formula & space group & system & functional & remark & result \\
\hline
perovskite BaZrO$_3$ with 1 Ba replaced by Cd in a supercell of 8 formula units & - & stress-free, space group Pm, pseudocubic axes a ≤ b ≤ c & DFT-PBEsol & the same calculation in r2SCAN+rVV10 missed its lab check; the cell is polar, so this may be a frozen ferroelectric's response & a-axis soft-mode frequency 118 cm⁻¹; wavenumber of the soft transverse optical phonon polarised along b 205 cm⁻¹; c-axis soft-mode frequency 192 cm⁻¹; fractional soft-mode contribution to ε$_{ion}$ along a 0.10; soft-mode fraction of the ionic dielectric constant along b 0.44; Δε$_{soft}$/ε$_{ion}$ along c 0.28 \\
a shorted capacitor of wurtzite Al0.67Sc0.33N (0001) between Mo(110) electrodes & - & 8 cation planes thick, ordered alloy with zigzag chains of the rarer cation, bcc Mo strained to fit the film, abrupt single-domain model, with Sc in place of all the outermost cations at its top interface, polarized toward the top interface, planes counted from the interface that the polarization points away from & r²SCAN+rVV10 & not checked against measurements & average cation charge from Bader analysis in cation layer 1 2.18 e; average cation charge from Bader analysis in cation layer 2 2.22 e; average cation charge from Bader analysis in cation layer 3 2.22 e; average cation charge from Bader analysis in cation layer 4 2.22 e; average cation charge from Bader analysis in cation layer 5 2.22 e; average cation charge from Bader analysis in cation layer 6 2.22 e \\
gas-phase addition MoO2(acac)2 + SiH2Cl2 → MoO(SiH2ClO)(acac)2Cl & - & acac: acetylacetonate & r²SCAN-D4//ωB97X-D3(BJ) & not checked against measurements; part of the path wasn't followed, so the barrier may be higher & Δ‡H at 298 K (singlet PES, referenced to separated reactants) 32.6 kJ/mol \\
β-gallium(III) oxide & C2/m & Ti–C defect pair ($\mathrm{Ti_{Ga}}$–$\mathrm{C_{O}}$), charge +1, on the O site with 3 Ga at 1.84 to 1.94 Å and the Ga site with 6 O at 1.94 to 2.07 Å, atom: Ti with 5 O at 1.90 to 2.14 Å and 1 C at 2.04 Å, part of the defect & DFT (r2SCAN) & - & net Bader charge on Ti in the ground state 2.20 e \\
reaction AlH3(N(CH3)3)* → AlH3* + N(CH3)3* on Ru(0001) precovered with 3.1 Me-amd per nm² & - & 1.59 nm² cell, Me-amd: N,N'-dimethylacetamidinate & rev-vdW-DF2 & this method missed its lab check on clean surfaces' barriers; the barrier may be too high, as the path starts above the reactants' lowest state & activation energy from the adsorbed reactant 0.73 eV; apparent activation barrier, referenced to the gas-phase reactant -1.51 eV \\
Ga dangling bond (backed by two As and one O) with Si in place of the Ga near the interface of Al2O3 on Ga-terminated GaAs(001) & - & 0.7 Å into the GaAs from interface 1, the upper cation-terminated (001) face of GaAs against Al2O3 & HISS & one site in one model; shallow levels aren't counted; the defect moves or rebonds away from this site & stable charge state at the VBM of GaAs 2 e; q(E$_F$ = E$_{CBM}$), GaAs 0.00 e \\
H/Ge(111) at a coverage of one H on every top-layer Ge atom & - & etch step (*Ge)Ge(OH)3 + HF(g) → *GeH + GeF(OH)3(g) (HF breaking the last Ge-Ge back bond), 1.25 nm² cell & r²SCAN+rVV10 & - & product Ge-H bond length (new bond) 1.54 Å \\
ligand redistribution TiH$_3$Cl(g) + AlH$_3$(g) → TiH$_4$(g) + AlH$_2$Cl(g) & - & - & collision-limit rate theory on CCSD(T)//ωB97X-D3(BJ) & not checked against measurements; no saddle was found, and the real rate may be far lower; the pair may be trapped as a complex & base-10 logarithm of an upper limit to the limiting high-pressure rate constant k$_∞$ in cm³ molecule⁻¹ s⁻¹ at 100 °C -17.7; base-10 logarithm of an upper limit to the limiting high-pressure rate constant k$_∞$ in cm³ molecule⁻¹ s⁻¹ at 200 °C -15.9; base-10 logarithm of an upper limit to the limiting high-pressure rate constant k$_∞$ in cm³ molecule⁻¹ s⁻¹ at 300 °C -14.7; base-10 logarithm of an upper limit to the limiting high-pressure rate constant k$_∞$ in cm³ molecule⁻¹ s⁻¹ at 400 °C -13.9 \\
cubic AlMo$_3$ & Pm$\bar{3}$n & C interstitial ($\mathrm{C_{i}}$), under 1 bar each of CH4 and H2, if no compound forms & RPBE on rescaled r²SCAN geometries & not checked against measurements & log10 of the carbon solubility (atoms per host atom) at 100 °C -40.6; log10 of the carbon solubility (atoms per host atom) at 400 °C -19.9; log10 of the carbon solubility (atoms per host atom) at 800 °C -10.0 \\
β-silicon nitride & - & vacancy–C defect pair ($\mathrm{Va_{N}}$–$\mathrm{C_{Si}}$), on the N site with 3 Si neighbours at a mean 1.74 Å, net spin 1 μB at charge -2 and 0 μB at charge -3, in a metastable form at charge -3 & hybrid DFT (HSE06) & the same atoms are lower as another defect; such barriers missed their lab check, and real ones can be far lower & E$_b$,n (classical, CC diagram, q = -2 before capture) 0.11 eV; Marcus activation energy for electron capture by the defect in charge state -2 0.12 eV \\
SiH$_2$OCH$_3$* dissociation to SiHOCH$_3$* + H* over Si-terminated HfSi(210) (lattice constants b < c < a) & - & - & harmonic transition-state theory on optB88-vdW//rev-vdW-DF2 & the same calculation in rev-vdW-DF2 missed its lab check on barriers & log₁₀ of the forward rate constant k$_f$ (s⁻¹) at 200 °C 10.8; log₁₀ of the forward rate constant k$_f$ (s⁻¹) at 300 °C 11.2; log₁₀ of the forward rate constant k$_f$ (s⁻¹) at 400 °C 11.6; log10 k$_b$ (s⁻¹ per site, unit coverages) at 300 °C 11.4 \\
Ta(CH$_3$)$_3$Cl$_2$ + PH$_3$ → Ta(CH$_3$)$_3$(PH$_2$)Cl + HCl protolysis transition state in the gas phase & - & singlet path & ωB97X-D3(BJ) & - & magnitude of the imaginary vibrational frequency 412 cm⁻¹; Hirshfeld partial charge summed over the first reactant's atoms -0.01 e \\
the gas-phase abstraction Al(CH3CH(CH3)O)(CH3)2 + CF3 → Al(CH3C(CH3)O)(CH3)2 + CHF3 & - & - & transition-state theory with Eckart tunneling on PW6B95-D3(BJ)//ωB97X-D3(BJ) & - & log10 k$_{HPL}$ at 100 °C (k in cm³/molecule/s) -15.6; log10 k$_{HPL}$ at 200 °C (k in cm³/molecule/s) -15.5; log10 k$_{HPL}$ at 300 °C (k in cm³/molecule/s) -15.4; log10 k$_{HPL}$ at 400 °C (k in cm³/molecule/s) -15.3 \\
HfZrO4 & P21 & Ca on Zr's site, an ordered alloy & r²SCAN with HSE06 band edges + a polaron self-interaction correction & a charge may not be stable; the host's gap may be too narrow; the carriers probably lie mostly on the host's atoms & (−/2−) double acceptor level above the valence band 1.04 eV; (−/2−) double acceptor level below the conduction band 4.66 eV \\
homogeneous gas-phase protolytic reaction between SiHCl$_3$ and HBr producing SiBrCl$_3$ and H$_2$ & - & - & ωB97X-D3(BJ) & - & molar activation entropy from infinitely separated reactants along the singlet reaction path at 1 bar and 298 K -137.4 J/(mol K); ΔZPVE from the separated reactants to the singlet TS 0.1 kJ/mol \\
theta-aluminum oxide & - & Si on the Al site ($\mathrm{Si_{Al}}$), charge 0, spin 1/2, on the Al site with 4 O at a mean 1.77 Å, about C1 symmetry, nucleus: O with 1 Si at 1.69 Å and 2 Al at 1.88 to 1.92 Å, 1.69 Å from the atom with the most spin & r²SCAN on HSE06 geometries & this charge is never the stable one & e²qQ/h for ¹⁷O 3.68 MHz; Voronoi spin population of the atom 0.075 electrons \\
alpha-quartz SiO2 & P3221 & C on O's site next to P on Si's site, net spin 1 μB at charge 0 and 0 μB at charge -1 & DFT (r2SCAN) & such values missed their lab check & reorganization energy in charge state 0, from the optimized geometry of charge state -1 1.21 eV; Huang–Rhys factor in charge state 0, starting from the geometry of charge state -1 22; effective vibrational quantum ħΩ at charge 0 along the generalized coordinate Q between charge states 0 and -1 47 meV; reorganization energy in charge state -1, from the optimized geometry of charge state 0 1.22 eV; Huang–Rhys factor in charge state -1, starting from the geometry of charge state 0 21; effective vibrational quantum ħΩ at charge -1 along the generalized coordinate Q between charge states 0 and -1 48 meV \\
a 4-atom Mn cluster on bare ZrN(100) & - & lowest form found, unreacted with the surface & DFT-PBEsol & the same calculation in r2SCAN+rVV10 missed its lab check & −E$_{form}$ per atom of the adsorbed cluster, relative to isolated adatoms (positive = stable) 0.82 eV; energy required to detach a single atom from the cluster onto the bare surface as an isolated adatom 1.49 eV; energy released per atom on forming the adsorbed cluster from free gas-phase atoms (positive if exothermic) 3.12 eV; reaction energy for dissociation into adsorbed fragments of 2 and 2 atoms 1.25 eV \\
non-polar orthorhombic (Pbcn) HfO2 with uncompensated vacancies on 3.12% of the O sites & - & clamped to the polar phase's (001) plane at -2% biaxial strain, in its own lowest orientation, Hf32O62 cell & DFT-PBEsol & not checked against measurements & energy relative to the polar orthorhombic Pca2_1 film 55.2 meV per formula unit \\
rhombohedral indium gallium zinc oxide (ZnInGaO$_4$) & R3m & Sb on the Zn site ($\mathrm{Sb_{Zn}}$), ordered model, charge +2, 1 unpaired electron, no free-carrier scattering, 1e20 defects/cm³, averaged over directions & HSE06 (partly with r²SCAN force constants) + T-matrix and Boltzmann transport & the same calculation in r2SCAN missed its lab check on dopants that give free carriers; the defect's scattering is probably a little low; leaves out scattering by the defect's spin or reorientation; the real, disordered material conducts heat much less well & phonon thermal conductivity at 300 K with mean free paths limited to 20 nm by boundary scattering 4.55 W m-1 K-1; phonon thermal conductivity at 300 K with mean free paths limited to 100 nm by boundary scattering 6.62 W m-1 K-1; phonon thermal conductivity at 300 K with mean free paths limited to 1000 nm by boundary scattering 8.94 W m-1 K-1 \\
MoO$_2$I$_2$ adsorbed on the Mo(321) surface precovered with 12.6 × 10^14 NH/cm² & - & 1.11 nm² cell & RPBE//rev-vdW-DF2 & the same calculation in rev-vdW-DF2 missed its lab check on clean surfaces; it may split as it lands; the clean surface was searched harder than the layer & weakening of adsorption relative to the clean surface (positive if weaker) 2.55 eV \\
tetragonal PbTiO3 & P4mm & interstitial Ag, with the pure elements as reservoirs & r²SCAN with HSE06 band edges & a lower state may be missing; not checked against measurements & ΔH$_f$ (E$_F$ = E$_{VBM}$ + E$_g$/2) 3.30 eV; defect charge state q (E$_F$ at midgap) 1 e \\
clean (111) surface of iridium & - & band of the scissor of CH2 bonded to two C (2 modes per cell) at the reacting site after the step Ru(EtCp)2 → C14H17Ru* + H* (Ru(EtCp)2 dissociates at a C-H bond of an ethyl's CH3), 1.0 nm² cell & r²SCAN+rVV10 & the product may have lower forms & assigned motion's contribution to the vibrational band 79 % \\
W deposition on an W(110) substrate by thermal ALD with sequential exposures to WOF$_4$ and then HCOOH & - & doses: 10 Pa for 2 s then 100 Pa for 10 s, with 5 s purges & a mean-field microkinetic model on rev-vdW-DF2 (worse than guessing on published processes) & this model missed its lab check; saturation is unsure, as dense layers rebuild the surface; no growth of W, with solid C favoured; that may be false, as this functional puts deposition too far uphill & net growth per cycle of tungsten at a deposition temperature of 100 °C 0.00 atoms/nm² \\